According to GGA-PBEsol, neutral V_Ga (next to 2 Ca, 8 Ga and 2 Ni) in CaGa₄Ni (Pmma, #51) (24-atom cell) has an electronic DOS in a window of about ±0.4 eV centered on the Fermi energy of 0.279 states/eV per atom.
At the HSE06 hybrid DFT level, Ag₈LaZn₄ (C2/m, #12) shows an electronic DOS in a window of about ±0.4 eV centered on the Fermi energy of 0.351 states/eV per atom.
According to HSE06 hybrid DFT, W substituting for Ca in CaCd2 (P63/mmc) (1 in 12) has an electronic DOS in a window of about ±0.4 eV centered on the Fermi energy of 0.435 states/eV per atom.
According to rev-vdW-DF2, Sn_Al (site 3 of 4) in Al₇Ti₃ (P1̄, #2) (1 in 21) has an electronic DOS in a window of about ±0.4 eV centered on the Fermi energy of 0.481 states/eV per atom.